DFT results

| Crystal | Space group | Method | Lattice thermal conductivity along the most conductive direction at room temperature (BTE, r2SCAN) [W/(m K)] |
|---|---|---|---|
| In2MgTe4 | I-4, tetragonal | r2SCAN+rVV10 | 3.17 |